HSE06 gives a Sb substitutional on Zr in cubic ZrV2O7 (Pa-3, no. 205) (1 in 4) (remark: doubtful: it includes the strain energy of another functional's geometry) a substitution energy E_sub of 8.19 eV. r²SCAN+D4 gives a Bi substitutional on Te (site 2 of 3) in trigonal Cd5ZnSe3Te3 (P3m1, no. 156) (1 in 9) a substitution energy E_sub of 2.19 eV. HSE06 gives the (110) surface of RhAuCu2 (P4/mmm) (3.9 Å film) (remark: doubtful: the k-mesh, or the interpolation on it, may be too coarse) a density of states N(E) averaged over approximately E_F ± 0.2 eV of 0.311 states/eV per atom. mBEEF gives a neutral vacancy on the At sublattice in rhombohedral Ca2SbAt (R-3m, no. 166) (28-atom cell, from the pure elements) (remark: doubtful: it includes the strain energy of another functional's geometry) an E_f of 3.71 eV. PBEsol gives rhombohedral Sn5STe4(11-20) (R-3m, no. 166) (6.6 Å film) a VBM depth below vacuum of 4.37 eV. BEEF-vdW gives a neutral Te vacancy (site 2 of 6) in CdHgTe2 (P3m1) (36-atom cell, from the pure elements) (remark: doubtful: it includes the strain energy of another functional's geometry) an E_f of 1.89 eV. r2SCAN gives a vanadium substitutional on Nb (site 1 of 2) in monoclinic Nb6C5 (1 in 18) a density of states N(E) averaged over approximately E_F ± 0.4 eV of 0.354 states/eV per atom. r2SCAN gives an As substitutional on O (next to 4 Ca) in pyrochlore Ca2Ta2O7 (1 in 28) a total spin magnetic moment of the cell of 1 Bohr magnetons and a highest spin moment of any atom of 0.379 Bohr magnetons. HISS predicts that a 2D form of monoclinic SbAsO3 (P2_1/c, no. 14) (3 layers) has a VBM depth below vacuum of 6.86 eV. HSE06 gives the (10-10) surface of Mn2AlO6 (P-31m) (8.1 Å film) a VBM depth below vacuum of 6.75 eV. HSE06 gives a (100) film of CaZn2GaSi (about 8 Å thick (on the ordered crystal's own axes)) an electron work function of 4.01 eV. HSE06 predicts that monoclinic V5Se2S2(0 0 1) (C2/m, no. 12) (19.3 Å film) has a theoretical energy band gap of 0.00 eV. LDA gives the (010) surface of Cd5STe4 (Cm) (6.8 Å film) a VBM depth below vacuum of 5.57 eV. rVV10 gives a 2D form of trigonal FeNiTe (P-3m1, no. 164) (1 layer) an electron work function of 4.15 eV. HSE06 gives the (101) surface of Fe5CoNi4 (P4/m) (8.9 Å film) an electron work function of 3.88 eV. MS0 gives a neutral vacancy on the Mg sublattice in tetragonal MgIr2O6 (P4_2/mnm, no. 136) (36-atom cell) a density of states N(E) averaged over approximately E_F ± 0.4 eV of 0.478 states/eV per atom. HSE06 gives ZrTa5Al2C4 (P-3m1) a density of states N(E) averaged over approximately E_F ± 0.4 eV of 0.200 states/eV per atom. PBEsol gives neutral Mg on the Al site in rhombohedral Mg2CrAl3S8 (R-3m, no. 166) (28-atom cell) a total spin magnetic moment of the cell of 5 Bohr magnetons and a highest spin moment of any atom of 2.433 Bohr magnetons. PBEsol+D3(BJ) gives BaHSeBr (Cmc21) (remark: doubtful) a CBM effective mass of 0.48 m₀. r²SCAN+D3(BJ) gives monoclinic InSiTe3 (C2/m, no. 12) an average volume per atom of 31.6 Å^3/atom. PBEsol gives hexagonal ScSe (P6_3/mmc, no. 194) a density of states N(E) averaged over approximately E_F ± 0.4 eV of 0.472 states/eV per atom. HISS gives monoclinic ScBi2S4Cl (C2/m, no. 12) a theoretical energy band gap of 3.00 eV. HSE06 predicts that a Cr substitutional on Cu in tetragonal SrCuF4 (I4/mcm, no. 140) (1 in 4) (remark: doubtful) has a theoretical largest energy gap near the Fermi level of 2.330 eV. LDA gives monoclinic CaTiF6(1 0 0) (C2/m, no. 12) (12.3 Å film) (remark: doubtful: it includes the strain energy of another functional's geometry) an E_surf of 0.36 J/m2. HSE06 gives a neutral Sc vacancy (site 2 of 2) in Sc3In2GaN6 (P-3m1) (36-atom cell) a theoretical largest energy gap near the Fermi level of 2.225 eV, a theoretical energy separation between the highest filled and lowest empty states of 0.000 eV and a highest spin moment of any atom of 0.097 Bohr magnetons. WC predicts that tetragonal K2MgGeSe4 (I-42m, no. 121) (remark: doubtful) has a harmonic mean of the directional hole effective masses of 1.189 m₀. PBEsol gives tetragonal Fe2ZnAl(1 0 0) (I-4m2, no. 119) (5.4 Å film) an electron work function of 4.57 eV. PBEsol gives a Hg substitutional on Ga (next to 3 As and 1 P) in orthorhombic Ga3Al3PAs5 (Pmm2, no. 25) (1 in 6) (remark: doubtful) a substitution energy E_sub of 1.53 eV. MACE-MPA-0 (machine-learned potential) predicts that tetragonal LaAg2AlIn (P4/mmm, no. 123) (remark: doubtful: it relaxed to a cell whose proportions differ from the given one's by over 8%) has a ΔE_f of -0.33 eV/atom. r2SCAN predicts that monoclinic MoW2Mn6Si3 (C2/m, no. 12) has a bulk elastic modulus of 287 GPa. r²SCAN+rVV10 predicts that cubic TiRuRhAl(1 1 0) (F-43m, no. 216) (8.5 Å film) (remark: doubtful: it includes the strain energy of another functional's geometry) has an E_surf of 2.92 J/m2. mBEEF gives a Ti substitutional on Nb in rhombohedral CsNbCl6 (R-3m, no. 166) (1 in 4) a total spin magnetic moment of the cell of 1 Bohr magnetons and a highest spin moment of any atom of 0.118 Bohr magnetons.